Computed values

MgZrPdCu(110) slab in F-43m, cubic, 11.3 Å film by DFT (PBEsol) -> E_surf 1.53 J m⁻²
NiAl2(100) slab in C2/m, monoclinic, 12.8 Å film by EAM (force field) -> E_surf 1.26 J m⁻²
CaAuSb(10-10) slab in P6_3mc, hexagonal, 16.1 Å film by SG4 (remark: doubtful: it includes the strain energy of another functional's geometry) -> E_surf 0.90 J m⁻²
Pb4GeTe5(11-20) slab in R-3m, rhombohedral, 8.9 Å film by PET-OMAD-S (machine-learned potential) -> E_surf 0.28 J m⁻²
GaAl2N3 in I-4m2, (100) surface, 7.8 Å film by HSE06 hybrid DFT -> E_surf 2.28 J m⁻²
LaPt2Ge(100) slab in Pnma, orthorhombic, 7.6 Å film by DFT (PBEsol) -> E_surf 1.47 J m⁻²
In3Ga2As2Sb3(11-20) slab in R3m, rhombohedral, 8.8 Å film by HSE06 hybrid DFT (remark: doubtful: it includes the strain energy of another functional's geometry) -> E_surf 0.46 J m⁻²
MgTaN2(101) slab in I4_1/amd, tetragonal, 11.5 Å film by r2SCAN+SOC -> E_surf 2.49 J m⁻²
CoPdNi2(100) slab in I-4m2, tetragonal, 5.4 Å film by EAM (force field) -> E_surf 1.77 J m⁻²
Ca2Pd2Ag(100) slab in Immm, orthorhombic, 8.9 Å film by r2SCAN meta-GGA -> E_surf 0.98 J m⁻²
LaSc5Zn4(101) slab in P4/mmm, tetragonal, 9.8 Å film by HSE06 hybrid DFT (remark: doubtful: it includes the strain energy of another functional's geometry) -> E_surf 1.36 J m⁻²
AuSn2Bi(11-20) slab in R-3m, rhombohedral, 4.2 Å film by rMS-RPBEl (remark: doubtful: it includes the strain energy of another functional's geometry) -> E_surf 0.35 J m⁻²
RuRh2Pd in R-3m, (11-20) surface, 5.4 Å film by r2SCAN meta-GGA -> E_surf 2.54 J m⁻²
CaAgGa4(110) slab in C2/m, monoclinic, 15.3 Å film by DFT (PBEsol) -> E_surf 0.78 J m⁻²
Cs2SrSn2Se4(010) slab in C2/m, monoclinic, 8.5 Å film by r2SCAN meta-GGA (remark: doubtful: the cells may differ in a second way, such as a distortion that only some of them made, so their differences needn't come from the stated change) -> E_surf 0.29 J m⁻²
ScTiCo2(110) slab in P4/mmm, tetragonal, 8.4 Å film by PET-OMat-S (machine-learned potential) -> E_surf 1.55 J m⁻²
BaScAuTe3(110) slab in P2_1/m, monoclinic, 11.5 Å film by DFT (PBEsol) -> E_surf 0.43 J m⁻²
Y4PtZn2Al in R-3m, (11-20) surface, 12.4 Å film by DFT (PBEsol) -> E_surf 1.17 J m⁻²
Ca3Pt2Au(100) slab in Cmmm, orthorhombic, 9.8 Å film by AM05 (remark: doubtful: it includes the strain energy of another functional's geometry) -> E_surf 0.83 J m⁻²
Sc2PdAg(110) slab in P4/mmm, tetragonal, 14.1 Å film by r2SCAN+D3(BJ)-ATM -> E_surf 1.41 J m⁻²
B4PAsSb2(11-20) slab in R3m, rhombohedral, 5.2 Å film by DFT-LDA (remark: doubtful: it includes the strain energy of another functional's geometry) -> E_surf 1.51 J m⁻²
YCoGa(10-10) slab in P-62m, hexagonal, 17.9 Å film by HSE06 hybrid DFT (remark: doubtful: it includes the strain energy of another functional's geometry) -> E_surf 1.50 J m⁻²
Rb4Au2O(010) slab in C2/m, monoclinic, 4.3 Å film by DFT (PBEsol) -> E_surf 0.15 J m⁻²
SrCuZn3(100) slab in Cmcm, orthorhombic, 9.0 Å film by HSEsol (remark: doubtful: it includes the strain energy of another functional's geometry) -> E_surf 0.88 J m⁻²